We ran r2SCAN+rVV10//rev-vdW-DF2 on CHCCHCO* on Ru(10-11) (remark: the same calculation in rev-vdW-DF2 missed its lab check on binding energies) and found that its harmonic free energy of adsorption at 10 Pa (200 °C) is -4.22 eV, its harmonic free energy of adsorption at 10 Pa (300 °C) is -3.89 eV and its harmonic free energy of adsorption at 10 Pa (400 °C) is -3.57 eV.

We ran rev-vdW-DF2 on SiF3CH3* on Mo(110) (remark: this method missed its lab check on binding energies) and found that its harmonic free energy of adsorption at 10 Pa (200 °C) is 0.81 eV, its harmonic free energy of adsorption at 10 Pa (300 °C) is 1.03 eV and its harmonic free energy of adsorption at 10 Pa (400 °C) is 1.25 eV.

When MoO2Cl2 adsorbed on Si-terminated hexagonal MoSi2(10-11) is calculated with optB88-vdW//rev-vdW-DF2 (remark: the same calculation in rev-vdW-DF2 missed its lab check on binding energies), the harmonic free energy of adsorption at 10 Pa (200 °C) is -1.88 eV, the harmonic free energy of adsorption at 10 Pa (300 °C) is -1.60 eV and the harmonic free energy of adsorption at 10 Pa (400 °C) is -1.31 eV.